compound, symmetry, system, functional, remark, lowest zone-center optical phonon frequency (negative if imaginary) [cm-1]
Ca₄CBr₄, I4/mmm, -, PET-MAD-S 1.6+D3(BJ) (machine-learned potential), -, 61.94
Ta3SbO10, Amm2, -, PET-OMat-S (machine-learned potential), -, 18.55
YLuZr₂O₇, Imma, -, MACE-MPA-0 (machine-learned potential), -, -59.62
Pt₂BeGe, Fm3̄m, -, SevenNet-0 (machine-learned potential), -, -181.1
Rb₂Ca₂AsSb, P4mm, -, DFT (LDA), -, 43.01
2H-CuGaO₂, P6₃/mmc, -, DFT-PBEsol, -, 54.27
PbSrHf₂O₆, P4/mmm, -, SevenNet-0 (machine-learned potential), -, -145.6
GaAl₂AsSb₂, Cm, -, DFT (LDA), -, 62.82
La₂Ag₄InGa, R3̄m, -, PET-MAD-S 1.6 (machine-learned potential), -, 30.98
Sb₂SeTe₂, -, ultrathin sheet, SevenNet-l3i5 (machine-learned potential), -, 31.24
La₂PbSnO₆, P4/mmm, -, SevenNet-l3i5 (machine-learned potential), -, -238.1
NaMnF3, Pm-3m, -, MACE-MPA-0 (machine-learned potential), not the ground state, -79.29
TaW₂, Fmmm, "(001) biaxial strain, ε = +1.5%", DFT-r2SCAN, -, 125.2
KTaO₃, Pm3̄m, "(001) biaxial strain, ε_∥ = -3%, ε_⊥ = 0", PET-OMat-S (machine-learned potential), -, -113.9
Ta₄VN₅, I4/m, -, SevenNet-l3i5 (machine-learned potential), -, 63.22
Zr₄AlSn, P6̄m2, -, PET-OMAD-S (machine-learned potential), -, 76.89